Simulation summary

- rutile stannic oxide [P42/mnm], Ru_Sn center, lowest-energy configuration for each charge state: hybrid DFT (HSE06) (remark: not checked against measurements) relaxation volume in charge state 0 -4.6 Å3